Computed values

Crystal; Symmetry; Method; Result
Ba3Rh4Ge16; I4/mmm; r2SCAN; "number of electrons in occupied 4p states per Ge atom 2.7; occupied Ge 4p band centre relative to EF -3.40 eV"
tetragonal CaPd4Ag2; I4/mmm, tetragonal; r2SCAN; "number of electrons in occupied 4d states per Pd atom 9.6; occupied Pd 4d band centre relative to EF -2.09 eV; number of electrons in occupied 4d states per Ag atom 9.8; occupied Ag 4d band centre relative to EF -4.45 eV"
monoclinic Fe2Ni3Pd4; C2/m, monoclinic; r2SCAN; "number of electrons in occupied 3d states per Fe atom 6.5; occupied Fe 3d band centre relative to EF -3.58 eV; number of electrons in occupied 3d states per Ni atom 8.8; occupied Ni 3d band centre relative to EF -2.13 eV; number of electrons in occupied 4d states per Pd atom 9.3; occupied Pd 4d band centre relative to EF -3.24 eV"
cubic ZrO2; Fm-3m, cubic; r2SCAN; "number of electrons in occupied 4d states per Zr atom 1.7; centroid of the occupied Zr 4d PDOS (E_VBM = 0) -3.70 eV; number of electrons in occupied 2p states per O atom 4.9; centroid of the occupied O 2p PDOS (E_VBM = 0) -2.60 eV"
trigonal Li6Gd2UN6; P-31m, trigonal; r2SCAN; "number of electrons in occupied 5f states per U atom 2.7; centroid of the occupied U 5f PDOS (E_VBM = 0) -1.39 eV; number of electrons in occupied 2p states per N atom 4.2; centroid of the occupied N 2p PDOS (E_VBM = 0) -1.81 eV"
orthorhombic Mg14MnCrO16; Pmmm, orthorhombic; r2SCAN+U; "number of electrons in occupied 3d states per Mn atom 5.2; centroid of the occupied Mn 3d PDOS (E_VBM = 0) -4.61 eV; number of electrons in occupied 3d states per Cr atom 4.5; centroid of the occupied Cr 3d PDOS (E_VBM = 0) -2.95 eV; number of electrons in occupied 2p states per O atom 5.5; centroid of the occupied O 2p PDOS (E_VBM = 0) -6.00 eV"
orthorhombic BaIn2Se4; Cccm, orthorhombic; r2SCAN+rVV10; "number of electrons in occupied 5p states per Ba atom 6.0; centroid of the occupied Ba 5p PDOS (E_VBM = 0) -12.09 eV; number of electrons in occupied 5s states per In atom 1.0; centroid of the occupied In 5s PDOS (E_VBM = 0) -5.37 eV; number of electrons in occupied 5p states per In atom 1.6; number of electrons in occupied 4p states per Se atom 4.8"
tetragonal Y2NiRh4P3; P-4m2, tetragonal; r2SCAN; "number of electrons in occupied 3p states per P atom 3.6; occupied P 3p band centre relative to EF -5.00 eV"
Ba2La(CO3)3F; P21/m; r2SCAN; "number of electrons in occupied 2p states per C atom 1.4; centroid of the occupied C 2p PDOS (E_VBM = 0) -6.03 eV; number of electrons in occupied 2p states per O atom 4.8; centroid of the occupied O 2p PDOS (E_VBM = 0) -3.22 eV; number of electrons in occupied 2p states per F atom 5.7; centroid of the occupied F 2p PDOS (E_VBM = 0) -3.35 eV"
orthorhombic Zr3AuP; Cmcm, orthorhombic; r2SCAN; "number of electrons in occupied 4d states per Zr atom 3.1; occupied Zr 4d band centre relative to EF -2.24 eV; number of electrons in occupied 5d states per Au atom 9.4; occupied Au 5d band centre relative to EF -5.38 eV; number of electrons in occupied 3p states per P atom 3.7; occupied P 3p band centre relative to EF -4.07 eV"
rhombohedral Tl4Y3UTe8; R-3m, rhombohedral; r2SCAN+rVV10; "number of electrons in occupied 6s states per Tl atom 1.9; centroid of the occupied Tl 6s PDOS (E_VBM = 0) -5.55 eV; number of electrons in occupied 6p states per Tl atom 1.0; number of electrons in occupied 4d states per Y atom 1.8; number of electrons in occupied 6d states per U atom 2.1; number of electrons in occupied 5f states per U atom 3.2"
CaTiTeO6; P-31c; r2SCAN; "number of electrons in occupied 3d states per Ti atom 1.9; centroid of the occupied Ti 3d PDOS (E_VBM = 0) -2.65 eV; number of electrons in occupied 5s states per Te atom 0.7; centroid of the occupied Te 5s PDOS (E_VBM = 0) -8.59 eV; number of electrons in occupied 5p states per Te atom 1.2; centroid of the occupied Te 5p PDOS (E_VBM = 0) -4.84 eV"
rhombohedral K4La3ScTe8; R-3m, rhombohedral; r2SCAN+rVV10; "number of electrons in occupied 3p states per K atom 6.0; centroid of the occupied K 3p PDOS (E_VBM = 0) -13.54 eV; number of electrons in occupied 5d states per La atom 1.8; number of electrons in occupied 4f states per La atom 0.2; centroid of the occupied La 4f PDOS (E_VBM = 0) -0.81 eV; number of electrons in occupied 3d states per Sc atom 1.6"
monoclinic LaZnF5; C2/c, monoclinic; r2SCAN; "number of electrons in occupied 2p states per F atom 5.6; centroid of the occupied F 2p PDOS (E_VBM = 0) -2.49 eV"
monoclinic La2CuSn2; C2/m, monoclinic; r2SCAN; "number of electrons in occupied 5s states per Sn atom 1.4; occupied Sn 5s band centre relative to EF -7.56 eV; number of electrons in occupied 5p states per Sn atom 2.9; occupied Sn 5p band centre relative to EF -2.29 eV"
YAuGa6; P4/mmm; r2SCAN; "number of electrons in occupied 4p states per Ga atom 2.2; occupied Ga 4p band centre relative to EF -4.10 eV"